Bi3InS6 (space group R3m) / HSE06 / theoretical smallest direct band-gap energy Eg,dir: 1.46 eV
Tm4Bi3Te (space group Cmmm), (201) surface / r2SCAN+rVV10 / surface energy γ: 0.7 J m⁻²
chalcopyrite MgGeP2, temperature: 300, bands: hse06, carriers: holes, doping: 19 / strained cells' levels (r2SCAN, without spin-orbit coupling) / deformation potential constant for holes: 2.2 eV
trigonal CdBi4Se7 (space group P-3m1, No. 164) / HSE06 / theoretical bandgap: 0.9 eV
tetragonal ordered Hg0.5Zn0.5Te (space group P-4m2, No. 115), (001)-oriented surface / r2SCAN+rVV10 / surface energy γ: 0.3 J m⁻²
orthorhombic ScPO4 (space group Cmcm, No. 63) / HSE06 / lattice thermal conductivity (LTC) along the highest-LTC direction, HSE06-BTE, 300 K: 11.47 W/m·K
rhombohedral ZrCe4O10 (space group R-3m, No. 166) / HSE06 / theoretical smallest direct band-gap energy Eg,dir: 3.42 eV
tetragonal GaZnAgS3 (space group I-42d, No. 122), carriers: holes / HSE06 / minimum effective mass of holes over all directions at the HSE06 level: 1.31 mₑ / largest principal hole effective mass (HSE06): 1.45 mₑ / assured HSE06 hole DOS effective mass: 1.52 mₑ / valence band complexity factor Nv*K* from HSE06: 1.2 / assured hole complexity factor calculated with the HSE06 hybrid functional: 1.2 / minimum vertical separation between the two highest valence bands near the VBM (HSE06): 0.03 eV
As2Te3 (space group P21/c), (010) surface / r2SCAN+rVV10 / valence band maximum below the vacuum level: 4.9 eV
monoclinic ordered NiGe0.75Si0.25 (space group P21/m, No. 11) / r²SCAN / vF (rms): 6.91 10⁵ m/s / plasma frequency along the a axis: 5.32 eV / Drude plasma frequency for E ∥ b: 5.26 eV / ωp,c: 4.63 eV
AgMn4Se8 (space group F-43m) / r²SCAN / theoretical bandgap: 0.0 eV
filled beta-Mn-type Ni2Mo3N / r²SCAN / ΔHf: -0.3 eV per atom
orthorhombic Al5CuTi2 (space group Pbam, No. 55) / r²SCAN / net magnetic moment μ: 0.0 Bohr magnetons per atom
tetragonal SnBaLi2Te4 (space group I-42m, No. 121) / r2SCAN+rVV10 / atomic volume: 33 Å^3/atom
Pt5ZnP (space group P4/mmm) / G0W0 from r2SCAN / G0W0 quasiparticle lifetime of electrons 2 eV above the Fermi level: 11.6 fs / electron λ_inel (2 eV, G₀W₀): 8.4 nm / electron λ_inel (5 eV, G₀W₀): 2.5 nm / hot-hole lifetime at 2 eV (G0W0): 5.3 fs / hole λ_inel (2 eV, G₀W₀): 1.45 nm
Ag2GeS3 (space group Cmc21) / strained cells' stresses (r2SCAN+rVV10) / longitudinal elastic stiffness given to AMSET: 75 GPa